First-principles data

[DFT (r2SCAN)] cubic AcAg (#221): bulk modulus = 48 GPa
[r2SCAN+rVV10] tetragonal CuHg2BSe4 (#121), (102) surface plane: ionization energy = 5.25 eV
[DFT (r2SCAN)] Pd3Pt2Sb (Cmmm): formation energy = -0.26 eV/atom
[r2SCAN+D4] rhombohedral Sb6As2Te3 (#166): formation energy = 0.02 eV/atom
[r2SCAN+rVV10] monoclinic BiScS2 (#15), (20-1) surface plane (remark: perhaps lowered by a distortion): surface energy = 0.59 J/m2
[r2SCAN+rVV10] CuSnF6 (P-1): density = 4.90 g/cm³, energy above competing phases = -45 meV/atom, cohesive energy = 4.03 eV/atom
[DFT (r2SCAN)] monoclinic Sc2Ta2C3 (#12), (101) surface plane: work function = 3.40 eV
[hybrid DFT (HSE06)] monoclinic double perovskite Sr2YNbO6: net magnetic moment = 0.00 μB/atom
[DFT (r2SCAN)] La3Se4 (I-43d): bulk modulus = 68 GPa
[hybrid DFT (HSE06)] La2CdO2Se2 (P42/nmc): computed least direct gap = 3.10 eV, computed band gap with spin-orbit coupling = 2.96 eV; vs experimental value: band gap = 3.3 eV (tetragonal, approximate)
[DFT (r2SCAN)] orthorhombic ZrTa3N6 (#26): shear modulus = 174 GPa, Young's modulus = 445 GPa
[DFT (r2SCAN)] Ta8Al (R-3): shear modulus = 52 GPa, Young's modulus = 143 GPa